Calculated properties

Crystal	Space group	Case	Functional	Result
AgF₆S₁₆Sb	C2/c	at 1.5 GPa	rVV10	calculated smallest direct gap 2.233 eV
PtCo3Ga4	R3	on the lattice of PtPd3Ga4	r2SCAN	mean distance to the nearest neighbour 2.482 Å; mean distance from the Co site to its 13 nearest neighbours 2.803 Å
Hf5Bi4	I4/m	-	HSE06	density of states within about 0.2 eV of the Fermi level 0.761 states/eV per atom
scandium cobalt aluminum oxide Sc₂CoAlO₆	R3	-	r2SCAN	hole mass (harmonic mean over directions) 3.608 m_e